Calculated properties

## CuAu2Te4(110) slab [C2/m], slab thickness = 7.9 Å
r²SCAN results
remark: doubtful: it includes the strain energy of another functional's geometry
surface energy γ: 0.16 J/m²

## Sr5SSe4(100) slab [I4/mmm], slab thickness = 4.4 Å
HISS results
computed band gap: 3.50 eV

## MgZnSSe [P63mc]
r²SCAN results
cell length a: 4.015 angstrom
c: 13.02 angstrom

## AlB2-type thorium disilicide(11-20) slab, slab thickness = 12.3 Å
PBEsol results
electronic DOS in a window of about ±0.2 eV centered on the Fermi energy: 0.646 states/eV per atom

## Ti2Ru3Ga [P-3m1], neutral Ti_Ga defect, simulation box of 36 atoms
r²SCAN results
remark: doubtful: the result may have an error that comes from the set-up or the analysis
average nearest-neighbor outward relaxation at the defect site: 0.008 angstrom

## Mg5S4Se [I4/mmm]
LDA results
K0: 80 GPa

## Ru4Ir4Ni [I4/mmm]
PBEsol results
remark: without LO-TO splitting
ω_max(Γ): 248 cm-1

## Pd4Cu3Sn2 [C2/m]
r²SCAN results
cell length a: 8.286 angstrom
b lattice parameter: 4.064 angstrom
c: 8.213 angstrom

## beta-lead(IV) oxide(110) slab [P42/mnm], slab thickness = 7.1 Å
HSEsol results
computed minimum direct energy gap: 1.319 eV

## wolframite-type indium vanadate, As_O defect (2-fold site), on 1 of 16 sublattice sites
WC results
remark: doubtful: it includes the strain energy of another functional's geometry
substitution energy E_sub: 4.71 eV

## HfNb2Si2 [P4/mbm], (100) surface, 10.2 Å film
r²SCAN results
electron work function: 4.11 eV

## 6H-BaRuO3 [P63/mmc], S substituting for O (site 2 of 2), 1 in 18
PBEsol results
electronic DOS in a window of about ±0.4 eV centered on the Fermi energy: 0.659 states/eV per atom